crystal; space group; case; method; remark; result
SbAt3; R-3; 2D form, N = 2 layers; HSE06+D3(BJ); -; electron affinity (EA) 4.09 eV
Y4Ge2N(001) surface; I4/mmm; 15.1 Å thick film; optB88-vdW; -; near-Fermi-level density of states (DOS, window half-width ≈ 0.2 eV) 0.640 states/eV per atom
ZrSc3O; Cm; V_Zr× center (12-fold site), 30-atom supercell, referenced to the pure elements; GGA-PBEsol; -; formation energy E_f 2.17 eV
Ni4PdFe(100) surface; C2/m; 11.3 Å thick film; r²SCAN; -; E_surf 2.39 J m⁻²
Co4PtNi; P6/mmm; (11-20) surface, 6.0 Å film; HSE; doubtful: the cells may be in different spin or electronic states, so their differences needn't come from the stated change; workfunction 4.68 eV
VTi2O6; Pnnm; -; CHGNet 0.3.0 (machine-learned potential); without LO-TO splitting; top zone-centre optical mode 679 cm^-1
LiKS(100) surface; P4/nmm; 4.3 Å thick film; HSE; -; computed Eg (direct) 2.678 eV
Sc3P2; Pnma; As substituting for P (8-fold site), 6.25% As; r2SCAN+D3(BJ)+SOC; -; near-Fermi-level density of states (DOS, window half-width ≈ 0.4 eV) 0.679 states/eV per atom
Au4VHf(101) surface; P4/mmm; 9.6 Å thick film; HSE; -; computed band-gap energy 0.00 eV
AlNaSi; P4/nmm; Ga_Si center, 1 in every 8 substituted; DFT-LDA; doubtful; substitutional energy -0.07 eV
Sn3AlAu2Ag10; Pmm2; dopants close together; HSE; -; near-Fermi-level density of states (DOS, window half-width ≈ 0.4 eV) 0.238 states/eV per atom
V8CdIr7; I4mm; middle pair; HSE; doubtful: it includes the strain energy of another functional's geometry; E_int of the pair (< 0 for attraction) 1.173 eV
Zn2Ag2Sr; P4/nmm; -; GGA-PBEsol; -; ΔHf -0.19 eV atom⁻¹
VZr2N2(110) surface; C2/m; 12.3 Å thick film; r²SCAN; -; workfunction 2.87 eV
Ac2SiBr2; P-3m1; -; r2SCAN+D3(BJ)-ATM; -; average volume per atom 36.6 Å³/atom
Si2Ge3C3; Cm; -; HSE; -; computed band-gap energy 1.15 eV
TaNb3Ru4; P4/mmm; (110) surface, 8.6 Å film; HSE12s; doubtful: it includes the strain energy of another functional's geometry; E_surf 2.62 J m⁻²
Cs2In2As2O; C2/m; S substituting for As, 1 in 8; HSE; -; "computed maximum gap around the Fermi energy 1.383 eV; computed energy gap between occupied and unoccupied states 0.000 eV"
InCu5(10-10) surface; P-62m; 15.9 Å thick film; GGA-PBEsol; -; workfunction 4.53 eV
Sc3SeS2; Immm; -; GGA-PBEsol; -; "near-Fermi-level density of states (DOS, window half-width ≈ 0.2 eV) 0.527 states/eV per atom; G_VRH 54.27 GPa; Hill Young's modulus EH 138.4 GPa; Voigt-Reuss-Hill Poisson ratio ν_VRH 0.275; longitudinal acoustic velocity (polycrystalline average) 6.380 km s⁻¹; polycrystalline transverse sound velocity 3.555 km s⁻¹"
CrLiSe2; R-3m; -; HISS; -; computed band-gap energy 1.59 eV
Pd2CaSb; Pnma; -; OFR2; -; near-Fermi-level density of states (DOS, window half-width ≈ 0.4 eV) 0.326 states/eV per atom
YbP; Fm-3m; -; HSE; -; near-Fermi-level density of states (DOS, window half-width ≈ 0.4 eV) 1.002 states/eV per atom
Sc4SbBi3; P2/c; Pb_Sc center (next to 5 Bi and 1 Sb), doped with 6.25% lead; HSE; -; near-Fermi-level density of states (DOS, window half-width ≈ 0.4 eV) 0.136 states/eV per atom
AlYN2(100) surface; Pna2_1; 11.9 Å thick film; DFT-LDA; -; electron affinity (EA) 2.05 eV
SrCa3Zr4N8; C2/m; -; HSE03+SOC; doubtful: the cell and its end members may not have kept one structure; mixing energy relative to CaZrN2 and SrZrN2 in the Imma structure 31.17 meV per atom
Rh3Pd; I4/mmm; (100) surface, 3.8 Å film; r2SCAN+rVV10; -; near-Fermi-level density of states (DOS, window half-width ≈ 0.2 eV) 2.175 states/eV per atom
InCu2Ca5; Fmmm; -; r²SCAN; -; "length of lattice vector a 11.18 Å; cell parameter along the b axis 11.18 Å; lattice parameter c 14.72 Å"
Zn3TeSe2; I2_12_12_1; -; DFT-LDA; -; "strong optical absorption onset E_onset at 10 μm⁻¹ 2.386 eV; reflectance at 589 nm 36.66 %; n at 589 nm 4.049; k at 589 nm 0.275; n at 193 nm 1.418; k at 193 nm 2.394"
NiSnSb; Pmn21; -; r2SCAN+rVV10; -; average volume per atom 20.5 Å³/atom
ordered In0.625Ga0.375Te; I4/mmm; V_Te× center (next to 1 Ga and 5 In), 32-atom supercell, referenced to the pure elements; PET-OMat-S (machine-learned potential); -; formation energy E_f 1.32 eV
AlCoRhRu(11-20) surface; P3m1; 8.2 Å thick film; GGA-PBEsol; -; net magnetization 0.57 μ_B/atom